DFT-PBE run on ordered PtGe0.5Si0.5 (Pmn2_1), germanium-site aluminum, 1 in 8 finished: DOS near EF (about ±0.4 eV) = 0.250 states/eV per atom
DFT-PBE run on CaNiZnP2 (I-4m2), Pt substituting for Ni, 1 in 5 finished: DOS near EF (about ±0.4 eV) = 0.386 states/eV per atom
DFT (LDA) run on ordered Hf0.5Zr0.5N (P-6m2), neutral missing nitrogen atom, 36-atom cell finished: DOS near EF (about ±0.4 eV) = 0.283 states/eV per atom
r2SCAN+D3(BJ) run on W2MoN3 (Cm), V substituting for Mo, 1 in 6 finished: DOS near EF (about ±0.4 eV) = 0.502 states/eV per atom
DFT-PBE run on titanium monosilicide (TiSi) (Cmmm), titanium-site niobium, 25% Nb finished: DOS near EF (about ±0.4 eV) = 0.614 states/eV per atom
DFT-PBEsol run on pyrite-type palladium disulfide (Pa-3) (remark: doubtful: the average over energy may be far from the value at the Fermi level itself, and can even change the other way) finished: DOS near EF (about ±0.4 eV) = 0.558 states/eV per atom
DFT-r2SCAN run on V2Zr2S3Se5, sheet finished: DOS near EF (about ±0.4 eV) = 0.338 states/eV per atom, spin polarisation of the electronic states near the Fermi level = 69.78 %, largest local spin magnetic moment μ_spin = 1.279 Bohr magnetons
LAK run on ThGeSe (I4/mmm) (remark: doubtful) finished: DOS near EF (about ±0.4 eV) = 0.155 states/eV per atom
DFT-PBEsol run on TaNbSi2C4 (P3m1), neutral C vacancy (next to 3 Si and 1 Ta), 32-atom cell finished: DOS near EF (about ±0.4 eV) = 0.435 states/eV per atom
DFT-PBEsol run on SnV2NbO8 (Immm) finished: DOS near EF (about ±0.4 eV) = 0.488 states/eV per atom, spin polarisation of the electronic states near the Fermi level = 92.46 %, largest local spin magnetic moment μ_spin = 1.368 Bohr magnetons
DFT-r2SCAN run on NbTaC (Cm), carbon-site phosphorus (site 2 of 2), 16.7% P finished: DOS near EF (about ±0.4 eV) = 0.367 states/eV per atom
DFT (LDA) run on SnSi2Ge3 (P3m1), tin-site gallium, 1 in 4 finished: DOS near EF (about ±0.4 eV) = 0.113 states/eV per atom